DFT results

Compound & System & Method & Remark & Result \\
\hline
F-bearing a-SiO$_2$ in a rearranged geometry after 1:2 exchange of O for F at 0.7 O sites/nm² & reaction O(surface) + F2(g) → 2 F(surface) + 1/2 O2(g), 1.45 nm^2 surface supercell & HSE06//r2SCAN+rVV10 & not checked against measurements; one patch of a glass that a learned potential made & average reaction energy from zero to this coverage -4.44 eV \\
hydroxylated α-Al$_2$O$_3$(0001) surface (15.3 bridging OH nm⁻²) & reaction (O)2AlMe* + H2O → (O)2Al(OH)* + CH4 (co-reactant's ligand exchange; following O-H* + AlMe3 → O-AlMe2* + CH4 and then O-H* + O-AlMe2* → (O)2AlMe* + CH4; the grafted Al is bonded to one Al, two O and one OH of the surface), periodic surface cell, 1.37 nm² & transition-state theory on ωB97M-V//r2SCAN+rVV10 & r2SCAN+rVV10 missed its lab check on barriers; a higher saddle may lie on the way & log10 of the rate constant in s⁻¹ from the adsorbed state at 300 °C 1.3; log10 of the rate constant in s⁻¹ from the adsorbed state at 400 °C 2.8 \\
a-HfO$_2$ with an OH site density of 6.7 sites/nm² & reaction EtI → I* + C2H5* (EtI = iodoethane), simulation cell cross-section 1.19 nm² & optB88-vdW//r2SCAN+rVV10 & not checked against measurements; one patch of a glass that a learned potential made & ΔE$_{rxn}$ (separated reactants → adsorbed products) -1.27 eV \\
the gas-phase dissociative ionization e⁻ + SH(NEt2) → SH⁺ + NEt2 + 2 e⁻ & - & PBE0-D3(BJ)//ωB97X-D3(BJ) & not checked against measurements & thermodynamic threshold energy at 0 K 12.77 eV \\
non-crystalline In–Ga–Zn oxide with [In]:[Ga]:[Zn] = 2:1:2 & In atom (neighbours O at 2.05, 2.11, 2.16 and 2.19 Å; H at 1.87 Å; nearest metal Zn at 3.07 Å; 1.87 Å from the defect) at an O vacancy holding two H (charge 0; as two H on metals; the missing O was bonded to 3 In and 1 Ga; nearest metals Ga at 1.9 Å, In at 2.3 Å, In at 2.6 Å, In at 2.6 Å and Ga at 3.3 Å) & LAK ΔSCF on r2SCAN geometries & not checked against measurements; a learned potential made the glass & In 3d core-level binding energy shift relative to the In average in the defect-free film -0.15 eV \\
wurtzite GaN & Ge-on-N substitution ($\mathrm{Ge_{N}}$), μ$_{tot}$(q = +5) = 0 μB, μ$_{tot}$(q = +4) = 1 μB, q = +4 in a metastable atomic configuration & HSE06 & it has rearranged away from the named sites; the same atoms are lower as another defect; one charge is never the lowest (negative U); an unsure charge correction; such values missed their lab check & E(q = +5, R$_{eq}$ of q = +4) − E(q = +5, R$_{eq}$ of q = +5) 1.21 eV; S (q = +5, from the q = +4 geometry) 41; effective vibrational quantum ħΩ at charge +5 along the generalized coordinate Q between charge states +5 and +4 27 meV; effective vibrational quantum ħΩ at charge +4 along the generalized coordinate Q between charge states +5 and +4 29 meV \\
dissociation of adsorbed SiIN(C(CH$_3$)(NCH(CH$_3$)$_2$))(CH(CH$_3$)$_2$) into adsorbed iPr-amd and adsorbed SiI on Ni/Si-terminated NiSi(111) & iPr-amd: N,N'-diisopropylacetamidinate & harmonic transition-state theory on optB88-vdW//rev-vdW-DF2 & the same calculation in rev-vdW-DF2 missed its lab check on barriers; the surface itself rearranges; the saddle has no imaginary mode on a rigid slab; the saddle is mainly another motion than the bond's breaking & log10 of the forward rate constant in s⁻¹ at 200 °C 9.9; log10 of the forward rate constant in s⁻¹ at 300 °C 10.4; log10 of the forward rate constant in s⁻¹ at 400 °C 10.8 \\
reaction Ir(MeCp)(chd)* → Ir(cyclo[C(CH2)CHCHCHCH])(chd)* + H* on Ir(111) precovered with 5.0 O per nm² & 1.61 nm² cell, chd: 1,3-cyclohexadiene & optB88-vdW//rev-vdW-DF2 & the same calculation in rev-vdW-DF2 missed its lab check on clean surfaces' barriers & activation energy from the adsorbed reactant 0.93 eV; difference in gas-referenced transition-state energy between the covered and clean surfaces (covered − clean) -0.04 eV \\
wurtzite-type Al$_{0.67}$Sc$_{0.33}$N with indium substituted on 16.7% of the cation sites & zero external stress, single Al$_{24}$Sc$_{16}$In$_8$N$_{48}$ SQS cell, concerted ferroelectric switching via layered hexagonal geometry & r2SCAN+rVV10 & - & volume per cation at the transition state 23.49 Å³; ratio of lattice constants c/a at the transition state 1.274; theoretical band gap (at the transition state) 2.18 eV \\
an isolated pair of neutral Ni and Tl atoms & lowest electronic state found, relative to the separate atoms & scalar-relativistic PBE0 & not checked against measurements; lacks spin-orbit coupling, which matters here & interaction energy at a separation of 1 Å 185.6 eV; interaction energy at a separation of 1.1 Å 118.9 eV; interaction energy at a separation of 1.2 Å 76.42 eV; interaction energy at a separation of 1.3 Å 48.78 eV; interaction energy at a separation of 1.4 Å 31.11 eV; interaction energy at a separation of 1.5 Å 19.40 eV \\
insertion reaction RhCl(CO)$_2$ + SiCl$_2$ → Rh(SiCl$_3$)(CO)$_2$ in the gas phase & - & PW6B95-D3(BJ)//ωB97X-D3(BJ) & the same calculation in ωB97M-V missed its lab check on transition metals' reaction enthalpies & molar reaction enthalpy Δ$_r$H at T = 298 K -222.1 kJ/mol \\
B-doped AlN in the planar-constrained layered hexagonal phase (8.33% cation substitution, dopants sequentially filling neighboring (0001) planes) & no applied stress or strain, modeled with an Al$_{44}$B$_4$N$_{48}$ cell & PBEsol & not checked against measurements & a 3.245 angstrom; c-axis lattice constant 4.217 angstrom \\